Computed values

DFT (r2SCAN) gives RaSrCu2O4 [P4/mmm] a magnetic moment of 0.00 μB per atom.
DFT (r2SCAN) gives bismuth gold oxide (BiAuO₃) [#63] an average Bader volume of Bi of 18.1 Å3, an average Bader volume of Au of 18.5 Å3 and an average Bader volume of O of 13.0 Å3.
DFT (r2SCAN) gives CsNbO(SO₄)₂ [#62] an energy above hull (E_hull) of 0.0 meV/atom, a cohesive energy per atom of 4.94 eV per atom and a volumetric mass density of 3.47 g/cm3.
r²SCAN+rVV10 gives sodium copper neptunium telluride (Na₂Cu₂NpTe₄) [#2] an E(VB) − E(VB−1) in the spin channel of the valence-band maximum of 0.13 eV.
DFT (r2SCAN) predicts that the Sc-Rh-Au-Zn compound ScRhAuZn [#119] has an average Bader volume of Sc of 9.8 Å3, an average Bader volume of Rh of 19.3 Å3, an average Bader volume of Au of 21.4 Å3 and an average Bader volume of Zn of 13.0 Å3.
r²SCAN shifted to the HSE06 gap predicts that thallium chromium neptunium sulfide (Tl₃CrNp₂S₆) [#12] has a calculated absorption edge offset above E_g of 0.13 eV, a direct absorption edge (α = 10 μm⁻¹) of 1.08 eV, an α_dir(589 nm) of 9.9 per μm and a η_max of an ideal 0.5 μm thick solar cell (direct transitions only) of 26.2 %.
r²SCAN+rVV10 predicts that cesium cerium protactinium selenide (Cs₃Ce₂PaSe₆) [#12] has a n(Cs 5p) per atom summed over filled states of 6.0, an occupied Cs 5p band centre relative to E_F of -10.38 eV, a n(Ce 5d) per atom summed over filled states of 1.7, a n(Ce 4f) per atom summed over filled states of 1.3, an occupied Ce 4f band centre relative to E_F of -0.81 eV and a n(Pa 6d) per atom summed over filled states of 2.3.
DFT (r2SCAN) gives the Rh-Pt-Zn compound RhPtZn₂ [#225] a C11 of 267 GPa, a C12 of 167 GPa and a C44 of 108 GPa.
DFT (r2SCAN) gives the Ca-La-Ag compound Ca₂LaAg₉ [#166] a formation energy of -0.22 eV per atom.
hybrid DFT (HSE06) predicts that magnesium aluminum oxide (Mg₅Al₇O₁₆) [#10] has a largest sphere-integrated O moment magnitude of 0.14 Bohr magnetons.
DFT (r2SCAN) predicts that Na₆HCl₅ [#12] has an n-type DOS effective mass of 2.6 m0, an effective density of states in the conduction band at 300 K of 1.1e+20 per cm³, an energy offset of the second conduction band from the first of 0.89 eV, a m_h* of 8.7 m0, a valence-band density-of-states effective mass of 9.7 m0 and an effective density of states in the valence band at 300 K of 7.6e+20 per cm³.
r²SCAN+rVV10 predicts that Sr₂GeSe₂S₂ [#40] has a m_e* of 0.56 m0.
DFT (r2SCAN) predicts that BaCa2Ge3O9 [P-1] has a m_e* of 0.45 m0.
DFT (r2SCAN) gives the Y-Mg-Ag compound YMg₅Ag [#63] a bandwidth of hyperbolic dispersion of 0.00 eV and an average imaginary part of the interband relative permittivity (800–2500 nm) of 61.
r²SCAN with spin–orbit coupling gives francium potassium gold antimonide (FrK₂Au₃Sb₂) [#166] a SOC-induced valence-band spin splitting of 0.00 meV, a spin-splitting coefficient α_VB of 0.00 eV Å, a conduction-band spin splitting Δ_c of 0.00 meV and a spin-splitting parameter α of the conduction band of 0.00 eV Å.
DFT (r2SCAN) predicts that the Mg-Zn-Ga compound Mg₈ZnGa₂ [#71] has a calculated bandgap energy of 0.00 eV.